crystal, symmetry, case, functional, volume [Å³ per atom]
silver mercury tin telluride (Ag2HgSnTe4), I-42m, -, r2SCAN+rVV10, 33.3
Hf0.143Pt0.857Se2, P-3m1, randomly substituted solid solution, r2SCAN+rVV10, 22.5
magnesium mercury cadmium sulfide (MgHg2CdS4), I-42m, -, r2SCAN+rVV10, 24.6
calcium lanthanum nitride (Ca7LaN3), P3m1, -, r2SCAN+rVV10, 26.6